DFT results

r2SCAN with HSE06 band edges run on Cu₂S₂Se₂SiZn (C2), lithium-on-zinc substitution (LiZn), optimal growth conditions for forming the defect finished: defect formation enthalpy with the Fermi energy at midgap = -0.22 eV
r2SCAN+rVV10 with HSE06 band edges run on AlAsCdSe (R3m), selenium-on-arsenic antisite defect (SeAs), optimal growth conditions for forming the defect finished: formation energy in the +1 charge state with the Fermi level at the valence band maximum = -0.75 eV, formation energy in the 0 charge state with the Fermi level at the valence band maximum = 1.24 eV, formation energy in the -1 charge state with the Fermi level at the valence band maximum = 3.69 eV